r2SCAN+rVV10 run on zinc blende Al0.67Sc0.33N with O on 6.25% of the anion sites and compensating vacancies on 2.08% of the cation sites, stress-free, one quasi-random Al31Sc16N45O3 cell (remark: not checked against measurements) finished: a-axis length = 4.528 angstrom
r2SCAN run on Lu2Zn17 (R-3m) finished: a_hex = 8.792 angstrom, c-axis length of the hexagonal unit cell = 12.897 angstrom
r2SCAN+rVV10 run on β-Si3N4(0001) with 6.0 NH2 and 6.0 NH per nm², band of the rock of NH2 bonded to Si (4 modes per cell) at the reacting site before the step N-H* + Hf(MeCp)2Me(OMe) → N-Hf(MeCp)2(OMe)* + CH4, 1.5 nm² cell (remark: such values missed their lab check in r2SCAN+rVV10) finished: intensity-weighted band centre (harmonic) = 870 cm⁻¹, harmonic frequency with H replaced by D = 681 cm⁻¹
PBEsol run on W5 cluster on Ir(111), lowest-energy isomer identified, without surface reaction (remark: the same calculation in r2SCAN+rVV10 missed its lab check) finished: binding energy per atom relative to isolated adatoms (positive = bound) = 0.40 eV, energy cost of splitting off one atom as an isolated adatom = 0.80 eV, per-atom energy with the bulk metal as zero = 1.32 eV, mean adsorption energy per atom relative to free atoms (positive = exothermic) = 7.82 eV, reaction energy for dissociation into adsorbed fragments of 3 and 2 atoms = 1.38 eV